Computed values

the HCl-induced splitting of the Si–N bond in a water-solvated silicon nitride cluster (SiF$_{3}$-N(SiH$_{3}$)$_{2}$) (with 3 extra water molecules treated explicitly, 1 mol L⁻¹ preassembled etchant, via an associative pathway) was studied in DLPNO-CCSD(T)/CBS//B3LYP-D4 plus ωB97M-V/SMD solvation (remark: this method missed its lab check), where its Gibbs energy change ΔG for forming the prereaction complex from the separated reactants at 25 °C equals 32.7 kJ/mol, its Gibbs free energy change at 25 °C from the separated reactants to transition state 1 (Si-O bond-forming step) equals 52.9 kJ/mol, its free energy of intermediate 1 (adduct) at 25 °C with respect to the separated reactants equals 43.3 kJ/mol, its relative free energy of the second transition structure (H transfer) at 25 °C, with the sum of the isolated reactants set to zero equals 55.1 kJ/mol, its ΔG of the second intermediate vs. separated reactants (adduct, 25 °C) equals 51.2 kJ/mol and its relative Gibbs energy of the third transition state (hydrogen transfer, 25 °C, separated reactants = 0) equals 60.5 kJ/mol.

the aqueous cleavage of the Si-N bond of Si(NH2)3-NH2 (a cluster model of silicon nitride) by H2SO4 (3 further explicit waters, etchant at 1 mol/L, its parts already together, associative path) was studied in ωB97M-V/C-PCM//B3LYP-D4 (remark: this method missed its lab check), where its Gibbs energy change ΔG for forming the prereaction complex from the separated reactants at 25 °C equals -47.0 kJ/mol, its Gibbs free energy change at 25 °C from the separated reactants to transition state 1 (Si-O bond-forming step) equals -41.6 kJ/mol, its Gibbs free energy of the intermediate (adduct) relative to the separated reactants at 25 °C equals -109.5 kJ/mol, its Gibbs free energy change ΔG on going from the separated reactants to the second TS (Si–N scission) at 25 °C equals -72.0 kJ/mol and its Gibbs free energy of the product complex relative to the separated reactants at 25 °C equals -156.3 kJ/mol.

Within ωB97M-V/C-PCM//B3LYP-D4, the aqueous cleavage of the Si-O bond of Si(OH)-O at a bridgehead of the cage Si(OSiH2O)3SiH (a cluster model of SiO2) by HF (3 further explicit waters, etchant at 1 mol/L, associative path) (remark: this method missed its lab check) is found to have a Gibbs energy change ΔG for forming the prereaction complex from the separated reactants at 25 °C of 29.4 kJ/mol, a G$_{rel}$ of the Si–F bond-forming, H-transfer transition state TS1 (25 °C, zero at separated reactants) of 67.0 kJ/mol, a Gibbs free energy of the intermediate (adduct) relative to the separated reactants at 25 °C of 57.9 kJ/mol and a Gibbs free energy of the product complex relative to the separated reactants at 25 °C of 4.0 kJ/mol.

the reaction in water of the OH⁻ anion with the silicon nitride model compound Si(NH$_{2}$)$_{2}$F-NHSiH$_{3}$ to break the Si–N bond (no further explicit waters, etchant at 1 mol/L, associative path) was studied in ωB97M-V/C-PCM//B3LYP-D4 (remark: this method missed its lab check; with so few waters the separated reactants lie too high, so the etchant seems too reactive), where its Gibbs energy change ΔG for forming the prereaction complex from the separated reactants at 25 °C equals -26.5 kJ/mol, its Gibbs free energy change at 25 °C from the separated reactants to transition state 1 (Si-O bond-forming step) equals 19.7 kJ/mol, its Gibbs free energy of the intermediate (adduct) relative to the separated reactants at 25 °C equals -75.2 kJ/mol, its Gibbs free energy ΔG at 25 °C of the second transition state, in which the Si–N bond breaks and H is transferred, referenced to infinitely separated reactants equals -3.1 kJ/mol and its Gibbs free energy of the product complex relative to the separated reactants at 25 °C equals -75.8 kJ/mol.